La1 N4 Y3 in Cmmm, No. 65, neutral native yttrium interstitial (Y_i), 32-atom cell, from the pure elements
functional: PBEsol
formation energy: 4.62 eV

Cu1 P1 Sr1 in P63/mmc, No. 194, neutral vacant copper site (Va_Cu), 24-atom cell, from the pure elements
functional: PBEsol
formation energy: 0.71 eV

C1 Hf1 N1 Ti1 in I-4m2, No. 119, neutral vacant nitrogen site (Va_N) (next to 4 Hf and 2 Ti), 32-atom cell, from the pure elements
functional: SCAN
remark: doubtful: it includes the strain energy of another functional's geometry
formation energy: 3.90 eV

LaBi2O4Cl in P4/mmm, neutral Cl interstitial, 32-atom cell, from the pure elements
functional: PBEsol+D3(BJ)
remark: doubtful: it includes the strain energy of another functional's geometry
formation energy: 1.92 eV

Li2FeNiO4 in I-4m2, neutral Ni-on-Li antisite (site 2 of 2), 32-atom cell, from the pure elements
functional: PBEsol
formation energy: 3.36 eV

Ga3AlP2As2 in R3m, neutral P vacancy (site 2 of 2), 32-atom cell, from the pure elements
functional: MACE-MPA-0 (machine-learned potential)
formation energy: 2.83 eV

Hf2 S3 Se5 Sn2 in Pm, No. 6, neutral vacant sulfur site (Va_S) (site 3 of 3), 24-atom cell, from the pure elements
functional: PET-OMat-S+D3(BJ) (machine-learned potential)
formation energy: 1.87 eV

Co1 Ni3 Si8 in Pm-3m, No. 221, neutral vacant silicon site (Va_Si), 24-atom cell, from the pure elements
functional: PBE
remark: doubtful: it includes the strain energy of another functional's geometry
formation energy: 1.30 eV

Al1 Ga2 N4 Sc1 in P-42m, No. 111, neutral scandium antisite on the aluminum site (Sc_Al), 32-atom cell, from the pure elements
functional: PET-OMat-S (machine-learned potential)
formation energy: -0.34 eV

4H-Ge, neutral monovacancy (Va_Ge) (site 2 of 2), 32-atom cell, from the pure elements
functional: PBE
remark: doubtful
formation energy: 2.14 eV

ilmenite-type LiTaO3 in R-3, neutral Li vacancy, 40-atom cell, from the pure elements
functional: PET-OMat-S (machine-learned potential)
formation energy: 4.24 eV

Al1 Ga2 In1 O6 in R3, No. 146, neutral aluminum antisite on the indium site (Al_In), 40-atom cell, from the pure elements
functional: PBEsol
formation energy: -3.47 eV